Simulation summary

amorphous InGaZnO4 generated with a cooling rate of 270 K/ps, Ga atom (neighbours O at 1.82, 1.82, 1.84 and 1.91 Å; nearest metal Zn at 2.99 Å; 4.48 Å from the defect) at an O vacancy (charge +1; the missing O was bonded to 1 In and 3 Zn; nearest metals In at 1.8 Å, Zn at 2.2 Å, Zn at 2.4 Å, Zn at 2.5 Å and Ga at 3.5 Å); HSE06 on r²SCAN geometries (remark: not checked against measurements; a learned potential made the glass; it may ionize in a larger cell; this method's Ga and In couplings were 30 to 70% too small in two measured radicals; the isotropic part lacks core polarization; this form is never the stable one in HSE06); isotropic hyperfine parameter for ⁶⁹Ga 119 MHz; principal value of A(⁶⁹Ga) with the smallest magnitude 115 MHz; intermediate-magnitude ⁶⁹Ga A-tensor principal component 115 MHz; largest-magnitude ⁶⁹Ga A-tensor principal component 127 MHz